With r²SCAN, we obtain for Al$_{7}$Cu$_{5}$La (#44) an interband ε2 (0.5 eV) of 69, an interband ε2 (0.75 eV) of 43, an interband ε2 (1 eV) of 32, an interband ε2 (1.25 eV) of 30, an interband ε2 (1.5 eV) of 34 and an interband ε2 (2 eV) of 32.

With r²SCAN, we obtain for ZrNiZnAl (F-43m) an interband ε2 (0.5 eV) of 0.18, an interband ε2 (0.75 eV) of 1.4, an interband ε2 (1 eV) of 9.8, an interband ε2 (1.25 eV) of 24, an interband ε2 (1.5 eV) of 28 and an interband ε2 (2 eV) of 15.

With r²SCAN, we obtain for Sn$_{3}$InPt$_{12}$ (#123) an interband ε2 (0.5 eV) of 10, an interband ε2 (0.75 eV) of 16, an interband ε2 (1 eV) of 25, an interband ε2 (1.25 eV) of 33, an interband ε2 (1.5 eV) of 36 and an interband ε2 (2 eV) of 44.

Calculations on AuCaSi$_{2}$ (#11) with r²SCAN yield an interband ε2 (3 eV) of 19 and an interband ε2 (5 eV) of 6.9.

With r²SCAN, we obtain for La$_{4}$SiN$_{2}$ (#63) an interband ε2 (0.5 eV) of 31, an interband ε2 (0.75 eV) of 19, an interband ε2 (1 eV) of 14, an interband ε2 (1.25 eV) of 16, an interband ε2 (1.5 eV) of 17 and an interband ε2 (2 eV) of 10.

Calculations on SnAuV$_{2}$ (#139) with r²SCAN yield an interband ε2 (0.5 eV) of 15, an interband ε2 (0.75 eV) of 23, an interband ε2 (1 eV) of 20, an interband ε2 (1.25 eV) of 16, an interband ε2 (1.5 eV) of 15 and an interband ε2 (2 eV) of 24.

Calculations on ordered YIn$_{0.5}$Al$_{0.5}$ (#38) with r²SCAN yield an interband ε2 (3 eV) of 9.0 and an interband ε2 (5 eV) of 11.

With r²SCAN, we obtain for Sr2Pd6GaSn (C2/m) an interband ε2 (3 eV) of 9.6 and an interband ε2 (5 eV) of 3.9.

With r²SCAN, we obtain for RuTa$_{3}$Zr$_{2}$ (#194) an interband ε2 (0.5 eV) of 67, an interband ε2 (0.75 eV) of 55, an interband ε2 (1 eV) of 52, an interband ε2 (1.25 eV) of 47, an interband ε2 (1.5 eV) of 39 and an interband ε2 (2 eV) of 29.

With r²SCAN, we obtain for CaRu2Al9 (P6/mmm) an interband ε2 (0.5 eV) of 17, an interband ε2 (0.75 eV) of 10, an interband ε2 (1 eV) of 15, an interband ε2 (1.25 eV) of 28, an interband ε2 (1.5 eV) of 18 and an interband ε2 (2 eV) of 30.

With r²SCAN, we obtain for Zn$_{11}$MgSc (#12) an interband ε2 (3 eV) of 20 and an interband ε2 (5 eV) of 3.5.

Calculations on Sc6Sb3AsSe2 (C2/m) with r²SCAN yield an interband ε2 (3 eV) of 11 and an interband ε2 (5 eV) of 8.0.